Computed values

Task: estimate the r²SCAN+D3(BJ)-ATM result for ordered SrSe1.5S1.5 (space group P1) (remark: doubtful).
Answer: average ε∞ 5.905 and polarization-averaged long-wavelength refractive index 2.430

Q: What does r²SCAN+D3(BJ)-ATM give for RbLiCdO2 (space group C2/m)?
A: The average ε∞ is 3.534 and the polarization-averaged long-wavelength refractive index is 1.880.